Simulation summary

wurtzite AlN, P atom occupying an Al lattice site, charge -3, spin 1/2, about C1 symmetry, nucleus: Al with 4 N at 1.82 to 1.89 Å, 3.13 Å from the atom with the most spin by PBEsol on HSE06 geometries (remark: this charge is never the stable one; the isotropic part lacks core polarization) => isotropic ²⁷Al hyperfine coupling a 46.2 MHz, axial ²⁷Al hyperfine coupling b (A∥ = a + 2b) 2.52 MHz
gas-phase reaction YCp3 + NH3 → YCp2(NH2) + CpH by transition-state theory on PBE0-D3(BJ) (remark: not checked against measurements; the saddle lies below the separated products; the barrier from the reactants' complex may be much higher) => log10 of the rate per molecule in s⁻¹ under 100 Pa of the co-reactant (200 °C) -3.2, log10 of the rate per molecule in s⁻¹ under 100 Pa of the co-reactant (300 °C) -2.1, log10 of the rate per molecule in s⁻¹ under 100 Pa of the co-reactant (400 °C) -1.3
SiO2-covered Si(110), Si atom (bonded to 3 Si at 2.36 to 2.51 Å; 2.1 Å from the defect's centre; 4.4 Å into the Si from the interface) at a Si vacancy (charge 0; 4.8 Å into the Si from the interface) in a stack by PBEsol ΔSCF on HSE06 geometries (remark: atoms' shifts narrowly missed their lab check; one small model of the interface; the frozen core made Si's shifts 12% too large in test molecules) => core-level Si 2p binding-energy shift (relative to the mean line inside the Si without the defect) 0.19 eV, initial-state part of the Si 2p shift (relative to the mean line inside the Si without the defect) 0.60 eV, final-state (screening) part of the Si 2p shift (relative to the mean line inside the Si without the defect) -0.41 eV
NH2/NH-terminated amorphous Si3N4 (4.3 NH2/nm², 4.3 NH/nm²), reaction N-H* + Hf(OiPr)4 → N-Hf(OiPr)3* + iPrOH (Hf(OiPr)4 = tetraisopropoxohafnium), surface cell area 2.33 nm² by HSE06-D3(BJ)//r2SCAN+rVV10 (remark: not checked against measurements; its edge-sharing tetrahedra may be unusually reactive; one patch of a glass that a learned potential made; the slab has a lower form) => reaction energy (from the separated reactants to the adsorbed products) -1.34 eV, reaction energy (from the separated reactants to the separated products) -0.76 eV, desorption energy of the gaseous product 0.57 eV
bond-breaking step that turns adsorbed CHCHCHC into adsorbed CCHCHC plus hydrogen adatom on N/Ti-terminated TiN(100) by rev-vdW-DF2 (remark: not checked against measurements) => reaction energy (each species adsorbed separately) 1.04 eV
amorphous In-Ga-Zn oxide (In:Ga:Zn = 4:2:3), O atom (bonded to 1 In, 1 Ga and 1 Zn; 3.73 Å from the defect) at an O vacancy (charge 0; the missing O was bonded to 2 In and 2 Zn; nearest metals In at 2.1 Å, Zn at 2.1 Å, Zn at 2.6 Å, In at 3.2 Å and In at 3.5 Å) by LAK on r2SCAN geometries (remark: such values missed their lab check; a learned potential made the glass; it may ionize in a larger cell; includes a lasting rearrangement of the glass) => quadrupole coupling C_Q of ¹⁷O 4.30 MHz
AlHCp adsorbed on Al/Co-terminated CoAl(110) by rev-vdW-DF2 (remark: this method missed its lab check) => formation energy (against Al(s), CH4(g) and H2(g)) 3.36 eV
molybdenite (MoS2) (space group P63/mmc), P-vacancy pair (P_S–V_S), 2H polytype, at the measured lattice, charge -1, atom: S with 3 Mo at 2.36 to 2.37 Å, 3.2 Å from the defect by PBEsol ΔSCF on r2SCAN geometries (remark: such values missed their lab check, which had only other elements) => core-level S 2p binding-energy shift (relative to the perfect crystal) -0.50 eV
gaseous Si(SiMe3)Cl3⁻, doublet, anion of: trichloro(trimethylsilyl)silane by ωB97X-D3(BJ) => zero-point energy 3.162 eV
amorphous SiO2 bearing 1.4 free OH groups per nm², ligand transfer O* + SO2Cl2 → O-SO2Cl* + Cl*, which hands Cl to a top Si atom (originally bonded to 4 O), 1.45 nm² supercell by r2SCAN+rVV10 (remark: one patch of a glass that a learned potential made; the site is in a strained three-membered ring; the surface is metastable, as it has a lower form) => Cl-Si distance at the transition state (a bond that the reaction forms) 2.27 Å, S-O distance at the transition state (a bond that the reaction forms) 2.09 Å, S-Cl distance at the transition state (a bond that the reaction breaks) 2.31 Å, lower bound on the transition state's imaginary frequency 200 cm-1
polar o-phase (Pca21) HfO2 (011) film with 16 layers of metal ions and vacuum on both sides, without surface passivation, polar axis along [001], surfaces designated by the film's polarization as cut by PBEsol on r2SCAN+rVV10 geometries (remark: not checked against measurements; the film left that phase as it relaxed, and what it became depends on the search; the phase may yet survive in DFT; a lower form may have been missed) => excess energy per surface area (mean of both faces, relative to the crystal) 1.599 J/m², energy relative to the bulk monoclinic (P21/c) phase 291.7 meV per cation, vacuum level at the polarization's positive face minus that at its negative face 0.00 eV
orthorhombic (Pca2_1) HfO2(001) ferroelectric capacitor with Pd(111) electrodes at zero bias, 8 cation planes thick, fcc Pd strained to fit the film, abrupt single-domain model, polarization counted from cubic fluorite, planes counted from the interface that the polarization points away from by r2SCAN+rVV10 (remark: not checked against measurements; the electrode is strained by up to 5.3%; an electrode reconstructed) => mean cation Bader charge in cation plane 7 2.66 e, mean cation Bader charge in cation plane 8 2.46 e